Computed values

[EAM (force field)] Cu6AuPd (Fm-3m): incompressibility = 113 GPa
[DFT (LDA)] rock-salt AgCl (Fm-3m), at 4 GPa: incompressibility = 90 GPa; vs measured: AgCl (Fm-3m) at ambient pressure: bulk modulus = 42 GPa (300 K, isothermal, from elastic constants)